* Li6Bi2SC4O16 in Fd-3: MACE-MPA-0 (machine-learned potential) volume 11.4 Å³/atom
* Sc6Zn6SnSi2 in C2/m: r2SCAN lattice constant a 7.691 Å, lattice constant b 13.14 Å, lattice constant c 5.299 Å, density 5.204 g/cm³, mean distance to the nearest neighbour 2.639 Å, β of the conventional cell 94.01 °